{"formula": "Mn3FeNi2Al6", "sg": "Cmmm", "xc": "GGA-PBEsol", "mean distance from Ni to its 8 nearest neighbours [Å]": 2.467}
{"formula": "Mg3Ni5PdSb3", "sg": "Imm2", "xc": "r²SCAN", "mean distance from Ni to its 8 nearest neighbours [Å]": 2.671}